Simulation summary

According to r2SCAN meta-GGA, In incorporated on the Si sublattice in cobalt silicide CoSi in P2$_{1}$3 (remark: not checked against measurements) has a relative formation energy of In (most stable site = 0) under extreme Co-rich conditions, at which a native defect forms at no energy cost of 0.00 eV, a relative formation energy of In (most stable site = 0) under extreme Si-rich conditions, at which a native defect forms at no energy cost of 0.00 eV and a formation energy relative to the most stable In site, at the midpoint of the chemical potential range of 0.00 eV. According to r2SCAN meta-GGA, In incorporated on the Sc sublattice in Al$_{3}$Sc intermetallic in Pm$\bar{3}$m (remark: not checked against measurements) has a relative formation energy of In (most stable site = 0) under extreme Al-rich conditions, at which a native defect forms at no energy cost of 0.68 eV, a relative formation energy of In (most stable site = 0) under extreme Sc-rich conditions, at which a native defect forms at no energy cost of 4.14 eV and a formation energy relative to the most stable In site, at the midpoint of the chemical potential range of 2.41 eV. At the r2SCAN meta-GGA level, In on Ni's site in NiAl in Pm-3m (remark: not checked against measurements) shows a relative formation energy of In (most stable site = 0) under extreme Ni-rich conditions, at which a native defect forms at no energy cost of 2.83 eV, a relative formation energy of In (most stable site = 0) under extreme Al-rich conditions, at which a native defect forms at no energy cost of 0.78 eV and a formation energy relative to the most stable In site, at the midpoint of the chemical potential range of 1.81 eV. At the RPBE level, interstitial In in cobalt silicide CoSi$_{2}$ in Fm$\bar{3}$m (remark: not checked against measurements; may not be converged with the cell's size) shows a relative formation energy of In (most stable site = 0) under extreme Co-rich conditions, at which a native defect forms at no energy cost of 2.89 eV, a relative formation energy of In (most stable site = 0) under extreme Si-rich conditions, at which a native defect forms at no energy cost of 2.43 eV and a formation energy relative to the most stable In site, at the midpoint of the chemical potential range of 2.66 eV.